Simulation summary

4H-silicon carbide, V$_\text{Si}$-F$_\text{C}$, 4H polytype, charge +1, spin 1, on the hexagonal site of Si and the quasi-cubic site of C, about Cs symmetry, nucleus: Si with 4 C at 1.83 to 1.90 Å, 1.83 Å from the atom with the most spin, mean of 2 alike, the higher in isotropic coupling's size of 2 such
functional: PBEsol on HSE06 geometries
Voronoi spin population of the atom: 0.015 electrons

O interstitial at the asymmetric 77° (9 -5 -4 -3)/(-3 8 -5 -7) grain boundary in hcp Ru, site ranked 73 of 116 from the most stable by a learned potential, 1.09 solute atoms per nm²
functional: LAK + Landauer transport
remark: the same calculation in r2SCAN missed its lab check on pure metals' clean boundaries
RA_doped − RA_clean: 0.065 fΩ m²
resistance–area product (RA): 0.778 fΩ m²
electron reflection coefficient R (mean), (9 -5 -4 -3) side incidence: 53.6 %
electron reflection coefficient R (mean), (-3 8 -5 -7) side incidence: 57.1 %
Landauer conductance divided by cross-sectional area: 0.7116 ×10¹⁵ S/m²

hydrogenated amorphous SiC with 42 atomic percent hydrogen (simulated as Si$_{40}$C$_{44}$H$_{60}$), one H2 molecule
functional: r²SCAN on r²SCAN+rVV10 geometries
remark: not checked against measurements; the glass is a bond-switching model
5-cell median of the bottleneck energy on the easiest permeation path through the glass, relative to the permeant in vacuum: 0.85 eV
median diffusion activation energy E$_D$ (5 cells, maximum along the most favourable pathway through the glass, measured from the most stable site): 0.85 eV

amorphous oxide with a metal composition of In:Ga:Zn = 2:1:2, O atom (bonded to 1 In, 1 Ga and 1 Zn; 3.01 Å from the defect) at an O vacancy (charge 0; the missing O was bonded to 1 In, 1 Ga and 1 Zn; nearest metals Ga at 1.5 Å, Zn at 1.6 Å, In at 2.2 Å, Zn at 3.3 Å and Zn at 3.4 Å)
functional: r2SCAN
remark: not checked against measurements; a learned potential made the glass; with the core hole its sign may differ
initial-state O 1s core-level binding energy shift relative to the O average in the defect-free film: -0.15 eV
change in the atom's initial-state O 1s binding energy on introducing the defect: -0.19 eV

interstitial H in a stack of amorphous Al2O3 between TiN(001) electrodes, 1.1 Å from the electrode's outer plane at interface 1, 8.6×10¹³ per cm²
functional: HSE06
remark: one site in one model; not checked against measurements
defect formation energy for electrons exchanged with the electrode Fermi level, with respect to H$_2$ molecules: 0.86 eV

amorphous ternary oxide containing indium and gallium in a mole ratio of 3 to 1, In atom (bonded to 6 O at 2.03 to 2.33 Å), defect-free, quenched sample 1
functional: r²SCAN with semicore states
remark: such values missed their lab check, which had only other elements; a learned potential made the glass
¹¹⁵In NQCC (C_Q): 213 MHz

amorphous HfO$_2$ with 6.7×10¹⁴ OH/cm², (cyclopentadienyl)tris(dimethylamido)hafnium adsorbed on a full inhibitor layer of acetic acid (bound by AcOH + OH* → C2H3O2* + H2O; 6.7 per nm²), 1.19 nm² cell
functional: transition-state theory on r²SCAN+rVV10
remark: not checked against measurements; one patch of a glass that a learned potential made; with estimated vibrations
activation energy of non-dissociative desorption at 250 °C (Arrhenius): 0.84 eV
log10(ν$_{des}$ / s⁻¹) for desorption of the intact molecule at 250 °C: 19.1
150 °C rate constant for desorption as the intact molecule, as log10(k/s⁻¹): 9.1
250 °C rate constant for desorption as the intact molecule, as log10(k/s⁻¹): 11.0
350 °C rate constant for desorption as the intact molecule, as log10(k/s⁻¹): 12.3

hydroxylated monoclinic ZrO2(-111), with 4.5 bridging OH per nm², reaction Zr(NMe2)4 → Zr(NMe2)3* + NMe2* (Zr(NMe2)4 = tetrakis(dimethylamido)zirconium) at a full inhibitor layer of bis(dimethylamino)dimethylsilane (bound by SiMe2(NMe2)2 + H* → SiC4H12N* + C2H7N; 2.3 per nm²), 1.33 nm² cell, gas at 10 Pa
functional: transition-state theory on rev-vdW-DF2//r²SCAN+rVV10
remark: not checked against measurements; from a constrained structure, not a true saddle; the final products' energy is unknown; the reference layer relaxed to a lower form; with estimated vibrations
common logarithm of the net per-site reaction rate in s⁻¹ at 150 °C, competition from other reactions ignored: -70.4
common logarithm of the net per-site reaction rate in s⁻¹ at 250 °C, competition from other reactions ignored: -58.5
common logarithm of the net per-site reaction rate in s⁻¹ at 350 °C, competition from other reactions ignored: -50.4

F_O in amorphous In-Ga-Zn-O (In:Ga:Zn = 1:3:2), at an O site originally bonded to Ga at 1.85 Å, In at 2.09 Å, In at 2.09 Å, Fermi level at the conduction band minimum, against ½F2 and ½O2
functional: HSE06 (relaxed in HSE06)
remark: a learned potential made the glass; not checked against measurements; one site in one model
formation energy at charge +1: -0.39 eV
formation energy at charge -1: -0.03 eV

gaseous nitrous oxide (N2O), O atom (bonded to N), isolated molecule
functional: r²SCAN ΔSCF on r²SCAN+rVV10 geometries
oxygen 1s ionisation energy referred to the vacuum level and calibrated against one measured line: 541.80 eV
XPS chemical shift of O 1s vs. O bonded to 2 H in H$_2$O(g): 1.90 eV
O 1s XPS shift due to initial-state effects, relative to O with 2 bonded H neighbors in H$_2$O vapor: 2.75 eV
core-hole screening part of the O 1s CLS relative to O coordinated to 2 H in an isolated H$_2$O molecule: -0.85 eV

gas-phase reaction PMe2(OSiMe3) → PMe2 + OSiMe3
functional: ωB97M(2)//PBE0-D3(BJ)
remark: not checked against measurements
bond strength as the dissociation enthalpy at T = 298 K: 424.6 kJ/mol

CHOH adsorbed on Al/Sc-terminated Al3Sc(111)
functional: optB88-vdW//rev-vdW-DF2
remark: the same calculation in rev-vdW-DF2 missed its lab check
formation energy relative to CH$_4$(g), H$_2$O(g) and H$_2$(g): 1.10 eV

orthorhombic In$_4$Rh$_2$Sc$_5$ (Pbam), r2SCAN structure, axes c < a < b
functional: r²SCAN + Boltzmann transport with a constant mean free path
remark: this method missed its lab check; a component's sign depends on the scattering that is assumed; the bands' parts of the mean Hall coefficient nearly cancel, so unequal scattering could change even its sign; so anisotropic that a polycrystal's value can lie far from the mean
low-field Hall coefficient R$_0$ for H ∥ a at T = 295 K: 0.704 ×10⁻¹⁰ m³/C
low-field ordinary Hall constant at 295 K for a field applied along the b direction (positive if hole-like): 0.999 ×10⁻¹⁰ m³/C
R$_H$ (ordinary, B → 0, B ∥ c, T = 295 K, negative if electron-like): -4.93 ×10⁻¹⁰ m³/C
ordinary Hall effect (OHE) coefficient averaged over orientations at 295 K (weak field, negative for electrons): -1.07 ×10⁻¹⁰ m³/C

gaseous Hmmp⁺, doublet, cation of: 1-methoxy-2-methyl-2-propanol
functional: ωB97X-D3(BJ)
oxygen–hydrogen bond length: 0.971 Å

otherwise clean pseudomorphic Si$_{0.25}$Ge$_{0.75}$(001)-2×1 on Si (−3.0% in-plane strain), reaction Cl* + H* → HCl(g) (recombinative desorption) at neighbouring atoms of two dimers in one row (Si-Cl and Si-H), 2.36 nm² cell
functional: HSE06-D3(BJ)//r²SCAN+rVV10
remark: r2SCAN+rVV10 missed its lab check on barriers; a state with two lone dangling bonds may have a lower, spin-polarized form; one random arrangement of the alloy; the saddle may be that of another motion
energy barrier: 2.20 eV
activation energy of the reverse reaction starting from the adsorbed products: 0.06 eV
max(E$_j$ − E$_i$) over all states i and later states j of the reaction path, including the desorbed state: 2.55 eV

one Sn atom on free-standing graphene with a 21.8° tilt boundary of pentagons and heptagons
functional: HSE06+rVV10 on r²SCAN+rVV10 geometries
remark: not checked against measurements
through-sheet diffusion barrier from where the atom lands: 8.03 eV

wurtzite GaN(0001) thin-film capacitor with its top and bottom Pd(111) electrodes shorted together, 8 cation planes thick, fcc Pd strained to fit the film, abrupt single-domain model
functional: r²SCAN+rVV10
remark: the same calculation in HSE06 missed its lab check; in GaN, electron barriers came out too high and hole barriers too low
Schottky barrier for electrons Φ$_{Bn}$ (P away from the contact): 1.52 eV
electron Schottky barrier height with polarization pointing toward the interface: 1.30 eV
p-type SBH (polarization away from the interface): 0.81 eV
depth of the valence-band maximum below the electrode Fermi level (P toward the interface): 1.03 eV

amorphous InGaZnO4 of low density (4.75 g/cm³), O atom (bonded to 2 In, 1 Ga and 1 Zn; 3.63 Å from the defect) at an O vacancy (charge +2; the missing O was bonded to 3 In and 1 Ga; nearest metals In at 2.0 Å, Ga at 2.2 Å, In at 2.4 Å, In at 2.8 Å and Zn at 3.5 Å)
functional: LAK on r²SCAN geometries
remark: such values missed their lab check; a learned potential made the glass; the sign means little, as η is near 1
C_Q (e²qQ/h) of ¹⁷O: -2.41 MHz

Au substitutional at the S site of freestanding single-layer 2H-WS$_2$
functional: HSE06
stable charge state at midgap Fermi level: 0.00 e
q$_{max}$ (stable charge states): 1 e
minimum stable charge state: -1 e

cubic SiC (3C, F-43m) with 3.12% of the carbon atoms replaced by tellurium (1.5×10²¹ cm⁻³), periodic array of neutral dopants, at the undoped r2SCAN lattice, no spin-orbit coupling
functional: r2SCAN
remark: not checked against measurements
band-unfolding weight on the Fermi surface: 56 %
proportion of the band's wavefunction weight on Te sites at E = E$_F$: 5.5 %
percentage contribution of the replaced atom to the undoped band at the Fermi level: 0.9 %

bare GaAs(110), reaction CBr4(g) → CBr3* + Br* (dissociative adsorption; CBr3 goes to the As atom and Br to the Ga atom) at two bonded surface atoms (bare Ga and bare As), 1.35 nm² cell
functional: ωB97M-V//r²SCAN+rVV10
remark: not checked against measurements
E$_{rxn}$ (product vs. separated reactants): -2.44 eV

Cu(100) with a terrace Br coverage of 1.0 nm⁻², etch step *Cu + *Br → CuBr(g) (the Cu is an adatom, and takes Br from the terrace), 1.01 nm² cell
functional: RPBE//r²SCAN+rVV10
remark: not checked against measurements
energy of reaction with the products at infinite separation: 1.95 eV
energy change of the surface reaction up to the adsorbed products, without desorption: 0.06 eV
product desorption energy: 1.89 eV

cubic diamond (carbon), point defect Mg$_\text{C}$, charge +1, 3 unpaired electrons, no free-carrier scattering, 1e20 defects/cm³
functional: HSE06 (partly with r²SCAN force constants) + T-matrix and Boltzmann transport
remark: the same calculation in r2SCAN missed its lab check on dopants that give free carriers; leaves out scattering by the defect's spin or reorientation; from a small supercell, whose images affect the defect strongly
average inverse phonon lifetime due to defects at 4 THz: 2.2 ns⁻¹
average inverse phonon lifetime due to defects at 6 THz: 530 ns⁻¹
average inverse phonon lifetime due to defects at 8 THz: 48 ns⁻¹
average inverse phonon lifetime due to defects at 12 THz: 53 ns⁻¹
average inverse phonon lifetime due to defects at 16 THz: 120 ns⁻¹
average inverse phonon lifetime due to defects at 24 THz: 110 ns⁻¹

amorphous oxide with a metal composition of In:Ga:Zn = 10:1:1, In atom (bonded to 5 O at 2.04 to 2.17 Å), defect-free, quenched sample 2
functional: HSE06 on r²SCAN geometries
remark: such values missed their lab check, which had only other elements; a learned potential made the glass
¹¹⁵In NQCC (C_Q): 167 MHz